Calculated properties

N$_2$H$_4$* + F* → NH$_2$NH* + HF* over Mo(110) at an F precoverage of 7.1 per nm², in-plane cell area 1.12 nm² | harmonic transition-state theory on optB88-vdW//rev-vdW-DF2 (remark: the same calculation in rev-vdW-DF2 missed its lab check on clean surfaces' barriers; the layer rearranges into a higher form than its reference, and a lower one may exist; an adsorbed state may be short-lived) | log10 of the backward rate constant in s⁻¹ (300 °C, per site at unit coverages): 10.6
the reaction SiH3OC(CH3)(CHC(CH3)(O))* → SiH2OC(CH3)(CHC(CH3)(O))* + H* on Ru(0001) | harmonic transition-state theory on optB88-vdW//rev-vdW-DF2 (remark: the same calculation in rev-vdW-DF2 missed its lab check on barriers; it probably has a faster way to split; no saddle, as the path falls straight to the products; a reactant or product has no intact minimum) | log10 of the backward rate constant in s⁻¹ (300 °C, per site at unit coverages): 12.6